Calculated properties

With HSE, we obtain for the (100) face of Ti<sub>5</sub>Au<sub>2</sub>Al (I4/mmm) (4.0 Å thick) a density of states within about 0.2 eV of the Fermi level of 0.938 states/eV per atom.

With WC, we obtain for Mg8Bi (I4/mmm) a density of states within about 0.2 eV of the Fermi level of 0.403 states/eV per atom.

Calculations on a (001)-oriented film of HfZr<sub>2</sub>Rh<sub>3</sub> (thickness: approx. 15 Å, indexing: ordered cell) with GGA-PBEsol yield a density of states within about 0.2 eV of the Fermi level of 0.557 states/eV per atom.

Calculations on the (110) face of Ag<sub>4</sub>Cu (P4/mmm) (8.1 Å thick) with LDA (remark: doubtful) yield a density of states within about 0.2 eV of the Fermi level of 0.273 states/eV per atom.

With MVS, we obtain for the (110) surface of TiMo2 (I4/mmm) (6.6 Å film) a density of states within about 0.2 eV of the Fermi level of 1.038 states/eV per atom.

With GGA-PBEsol, we obtain for the (110) face of VPt<sub>3</sub>Zn<sub>2</sub> (P4/mmm) (7.8 Å thick) a density of states within about 0.2 eV of the Fermi level of 0.770 states/eV per atom.

Calculations on the (10-10) face of TiPo (P6<sub>3</sub>/mmc) (6.4 Å thick) with LDA yield a density of states within about 0.2 eV of the Fermi level of 1.132 states/eV per atom.

Calculations on the (10-11) face of Hf<sub>3</sub>N<sub>2</sub> (R-3c) (4.6 Å thick) with r²SCAN yield a density of states within about 0.2 eV of the Fermi level of 0.415 states/eV per atom.

With r²SCAN, we obtain for the (100) face of Fe<sub>4</sub>Pt<sub>2</sub>Pd<sub>3</sub> (C2/m) (8.0 Å thick) a density of states within about 0.2 eV of the Fermi level of 0.753 states/eV per atom, a spin polarisation near the Fermi level of -68.53 % and a largest spin moment on one atom of 3.407 μB.

Calculations on the (100) face of CaCo<sub>2</sub>P<sub>2</sub> (P4/nmm) (7.7 Å thick) with HISS yield a density of states within about 0.2 eV of the Fermi level of 0.426 states/eV per atom.

With GGA-PBEsol, we obtain for the (110) face of TiIrZn<sub>2</sub> (F-43m) (10.8 Å thick) (remark: doubtful: the cell's symmetry or starting geometry may have kept it from a lower structure) a density of states within about 0.2 eV of the Fermi level of 0.743 states/eV per atom.

With GGA-PBEsol, we obtain for a (100)-oriented film of HfZrCoAs (about 10 Å thick, orientation given in the ordered crystal's axes, with bismuth in place of the outermost arsenic) a density of states within about 0.2 eV of the Fermi level of 0.773 states/eV per atom.

Calculations on the (311) face of L12 TiCo<sub>3</sub> (Pm-3m) (4.3 Å thick) with r²SCAN (remark: doubtful) yield a density of states within about 0.2 eV of the Fermi level of 0.692 states/eV per atom, a spin polarisation near the Fermi level of -42.40 % and a largest spin moment on one atom of 1.871 μB.

With HSEsol, we obtain for the (100) surface of SrMg2InGe (I4mm) (6.8 Å film) a density of states within about 0.2 eV of the Fermi level of 0.353 states/eV per atom.

With r²SCAN, we obtain for the (10-10) face of SrIn<sub>5</sub> (P6/mmm) (4.5 Å thick) (remark: doubtful) a density of states within about 0.2 eV of the Fermi level of 0.565 states/eV per atom.

With HISS, we obtain for the (11-20) face of Pt<sub>2</sub>NiAg (R-3m) (4.1 Å thick) (remark: doubtful: the run may have ended in a false, metastable or unconverged electronic or spin state) a density of states within about 0.2 eV of the Fermi level of 0.253 states/eV per atom, a spin polarisation near the Fermi level of -3.28 % and a largest spin moment on one atom of 1.344 μB.